isotropic Eliashberg theory in r²SCAN gives trigonal Dy$_3$P$_2$Se (space group P$\bar{3}$m1, no. 164) a superconducting critical temperature T$_c$ (isotropic Migdal–Eliashberg, r2SCAN) of 0.0 K.
r²SCANh gives triclinic CaGe$_2$O$_5$ a heat of formation of -2.3 eV/atom.
r²SCAN+rVV10 predicts that orthorhombic VTe$_5$ (space group Cmcm, no. 63) has a heat of formation of -0.2 eV/atom.
r²SCAN+rVV10 predicts that tetragonal Cu$_2$MgGeTe$_4$ (space group I$\bar{4}$, no. 82) has an atomic volume of 28 Å^3/atom.